{"compound": "bare monoclinic ZrO2(-111)", "system": "surface Zr atom (bonded to 6 O, and to C of the adsorbate; 1.5 Å below the adsorbate-free surface's top heavy atom) beside intact adsorbed HfCp(NMe2)3, coverage 0.75 per nm²", "method": "HSE06 ΔSCF on r²SCAN+rVV10 geometries", "remark": "its lab check passed, but had no case like this; its calibration, in a metal, may not carry over; less sure for a transition metal in a compound", "BE(Zr 3d5/2) relative to E_vac of the surface prior to adsorption (single-line experimental calibration) [eV]": 186.76}